First-principles data

We ran DFT (r2SCAN) on rhombohedral Li2PtAl2 (space group R-3m) and found that its formation energy is -0.74 eV/atom. When hexagonal AuSc4N3 (space group P63/mmc) is calculated with DFT (r2SCAN), the formation energy is -1.77 eV/atom. When monoclinic Ba2PdIn2 (space group C2/m) is calculated with DFT (r2SCAN), the formation energy is -0.60 eV/atom. When KZnMoF6 (space group Imma) is calculated with r2SCAN+U, the formation energy is -2.79 eV/atom. When CaTi2S4 (space group C2/m) is calculated with DFT (r2SCAN), the formation energy is -1.82 eV/atom. We ran r2SCAN+rVV10 on orthorhombic LuO(NO3) (space group Aem2) and found that its formation energy is -1.82 eV/atom. We ran DFT (r2SCAN) on Pd2IrSe2 (space group Ibam) and found that its formation energy is -0.18 eV/atom. We ran DFT (r2SCAN) on tetragonal Mg2Au3Sn (space group P4/mmm) and found that its formation energy is -0.39 eV/atom.